When Ga2STe2 (Cc, No. 9) is calculated with DFT (PBEsol), the calculated energy band gap is 1.2 eV.